First-principles data

formula, symmetry, theory, volume [Å³/atom]
HfCa4As4, P-43n, DFT (r2SCAN), 27.4